Computed values

Formula  Symmetry  System  Functional  Bader charge on Ca at the saddle point [e]  m_Ca at the TS [Bohr magnetons]  Relaxation volume at the saddle point [Å3]  Closest Ca-W contact in the saddle-point configuration [Å]
W  Im-3m  calcium diffusing by the vacancy mechanism, substitutional on the W site, paired with V_W  r2SCAN  1.10  0  1.4  2.78